We ran HSE06 hybrid DFT on an O vacancy holding one H (charge 0; as H on metal; the missing O was bonded to 1 In, 1 Ga and 1 Zn; nearest metals Ga at 1.7 Å, Zn at 2.2 Å, In at 2.6 Å, Zn at 3.1 Å and Zn at 3.5 Å) in low-density non-crystalline InGaZnO4 (mass density 5.53 g/cm³) (remark: not checked against measurements; a learned potential made the glass) and found that its ΔE vs. the mean of the q+1 and q−1 charge states (state q never stable if ΔE > 0) is 0.40 eV.